We ran r2SCAN+U on Ba10MgMn6O24F2 in P1 and found that its average volume per atom is 17.4 A^3/atom.
We ran r2SCAN meta-GGA on Y₃Zn₃Ga₂ in Cmcm and found that its unscreened intraband plasma energy is 2.70 eV, its unscreened plasma energy (minimum over polarisation directions) is 2.11 eV, its position of the lowest plasmon resonance is 13.52 eV, its LSPR quality factor −ε′/ε″ (λ = 633 nm) is 0.24, its solar energy absorption of an opaque layer is 44 % and its visible transmittance T_vis at a film thickness of 10 nm is 31 %.